gaseous TiI4, name: titanium tetraiodide by G0W0@ωB97X-D3(BJ)//ωB97X-D3(BJ) (remark: not checked against measurements) → binding energy of occupied level 7 counted down from the HOMO, degenerate levels counted once 21.5 eV
α-cristobalite-phase SiO2(101) with 4.9 surface Si-H species per nm², O atom (in HO2; bonded to H and O) of reacted O2 (turned into HO2 (with H from the slab, on Si)), at a coverage of 0.61/nm² by r2SCAN ΔSCF on r2SCAN+rVV10 geometries (remark: not checked against measurements; other products may be lower) → O 1s XPS shift due to initial-state effects, relative to O with 2 bonded H neighbors in H2O vapor 2.13 eV
CF2 on the clean (001) surface of tetragonal β-Mo2N-type W2N, non-dissociative adsorption, θ = 0.68 nm⁻² by vdW-DF2 (remark: the same calculation in r2SCAN+rVV10 missed its lab check; the surface is metastable, as it has a lower form; at best metastable, as a reacted form is lower in r2SCAN+rVV10) → adsorption energy, negative when adsorption is favourable -2.64 eV
gaseous V(tBu)Cl3, name: (tert-butyl)trichlorovanadium by ωB97X-D3(BJ) → ∠(Cl–V–Cl)_max 114 °
Ti-site P in amorphous Ti42Si8N50, mean of the per-site values by DFT (r2SCAN) (remark: not checked against measurements; a learned potential made the glass) → formation energy of the substitutional atom, bulk P and Ti references 3.38 eV
single adatom of Hf at a step of type A (square microfacet) on Rh(111) by transition-state theory on RPBE with PBEsol's prefactor (remark: the same calculation in r2SCAN+rVV10 missed its lab check on barriers) → k_edge per path for hopping along the step foot (T = 25 °C) 99000 s⁻¹, k_edge per path for hopping along the step foot (T = 100 °C) 2.9e+06 s⁻¹, k_edge per path for hopping along the step foot (T = 250 °C) 1.4e+08 s⁻¹, k_edge per path for hopping along the step foot (T = 400 °C) 1.2e+09 s⁻¹
theta-Al2O3, silicon substitutional on aluminum (Si_{Al}), charge 0, spin 1/2, on the Al site with 4 O at a mean 1.77 Å, about C1 symmetry, nucleus: Al with 6 O at 1.86 to 2.00 Å, 3.29 Å from the atom with the most spin by r2SCAN on HSE06 geometries (remark: this charge is never the stable one; the isotropic part lacks core polarization) → ²⁷Al Fermi contact coupling A_iso 50.5 MHz, b(²⁷Al) = (A∥ − A_iso)/2 2.20 MHz
4H-SiC, tungsten substitutional on silicon (W_{Si}), 4H structure, defect on Si_k with net charge +1 and 1 unpaired electron by DFT (r2SCAN) (remark: rough, as its electronic state depends on the k-points) → W displacement from the ideal lattice site 0.07 Å
AlP [F-43m], tensile axis ∥ [110], all other σij = 0 by DFT (r2SCAN) → bond distance r_Al–P (bond with the largest elongation, ε_tensile = 27.5%) 2.638 Å, bond distance r_Al–P (bond with the largest elongation, ε_tensile = 30%) 2.654 Å
anatase TiO2 with 1 Ti replaced by C in a supercell of 16 formula units, stress-free, space group P1, the ideal anatase cell's axes a ≤ b by DFT (PBEsol) (remark: the same calculation in PBEsol on the r2SCAN+rVV10 structure missed its lab check) → aa component of the electronic dielectric tensor 6.49, electronic dielectric constant ε∞ along b 6.17, optical-frequency dielectric constant for E ∥ c 5.88
a-In–Ga–Zn–O with cation ratio In:Ga:Zn = 2:3:1, O atom (of a hydroxyl; neighbours Ga at 1.88 Å (which has 5 O), In at 2.21 Å (6 O); H at 0.971 Å; 0.97 Å from the defect) at interstitial H (charge +1; as a hydroxyl; nearest metals Ga at 2.4 Å, In at 2.4 Å, Zn at 2.5 Å, Ga at 2.6 Å and Ga at 2.9 Å) by LAK with a full core hole on r2SCAN geometries (remark: such values missed their lab check; a learned potential made the glass) → oxygen K-edge absorption threshold shift ΔE relative to the same atom in the absence of the defect 2.06 eV, O K-edge XAS centroid shift vs. the same atom in the defect-free structure 0.67 eV
cubic BAs, interstitial sulfur diffusion, path: the lowest for long-range travel, charge 0 by DFT (r2SCAN) (remark: an unconfirmed saddle; not checked against measurements) → migration barrier 1.00 eV, ΔVm (> 0 if the migration barrier rises under compression) 2.8 Å^3, strain derivative of the migration barrier for biaxial strain in the (001) plane (tensile positive), minimum over orientations -53 meV/%, strain derivative of the migration barrier for biaxial strain in the (001) plane (tensile positive), maximum over orientations -8 meV/%, minimum strain derivative of the migration barrier over orientations, uniaxial stress along [110] (tensile strain positive) -160 meV/%, largest (most positive) strain coefficient of the migration energy among orientations, under uniaxial tension along [110] 152 meV/%
O vacancy with added N near the interface of amorphous HfO2 on monolayer MoS2, at a depth of 1.1 Å in amorphous HfO2 from interface 1 by HSE06+D3(BJ) (remark: one site in one model; the defect moves or rebonds away from this site) → net magnetic moment (spin only) in charge state +3 0.00 Bohr magnetons, shortest bond length of the N atom, to O, charge state +3 1.430 Å, intrinsic atomic orbital (IAO) partial charge of N in charge state +3 -0.14 e
a-In–Ga–Zn–O with cation ratio In:Ga:Zn = 1:4:1, Ga atom (bonded to 4 O; 2.73 Å from the defect) at interstitial H (charge +1; as a hydroxyl; nearest metals Ga at 2.3 Å, Ga at 2.4 Å, Ga at 2.7 Å, Ga at 3.0 Å and Ga at 3.0 Å) by HSE06 on r2SCAN geometries (remark: such values missed their lab check; a learned potential made the glass) → ⁷¹Ga C_Q 22.4 MHz
amorphous In-Zn oxide (In:Zn = 1:1), O atom (bonded to 3 In and 1 Zn; 3.94 Å from the defect) at interstitial H (charge -1; as a hydroxyl; nearest metals In at 2.5 Å, In at 2.5 Å, In at 2.7 Å, Zn at 2.8 Å and In at 2.9 Å) by HSE06 on r2SCAN geometries (remark: such values missed their lab check; a learned potential made the glass; it may ionize in a larger cell; metals trap two of the electrons, and in HSE06 such forms are almost never as stable as charge +1) → ¹⁷O C_Q -2.32 MHz
parallel bilayer of MgI2 midway between AbC AbC and AbC BcA stacking, atomic planes listed from the bottom, A/B/C for anions and a/b/c for cations by HSE06-D3(BJ) on r2SCAN+rVV10 geometries (remark: not checked against measurements; sensitive to the layer spacing, which this method didn't relax) → relative energy with respect to AbC AbC stacking 22.51 meV per unit cell